formula; space group; functional; result
PaTlF6; No. 166; DD-r2SCANH with spin-orbit coupling; calculated band gap 7.09 eV
Ni2Na4O5; No. 5; r2SCAN meta-GGA; volume 12.7 Å³ per atom
Ag4AsO4Cl; No. 82; HSE06 hybrid DFT; calculated band gap 1.78 eV
MgPbB2O5; No. 2; an optimally tuned hybrid (PBE-based, with a spin-orbit correction); calculated excess of the least direct gap over the band gap, by the optimally tuned hybrid 0.05 eV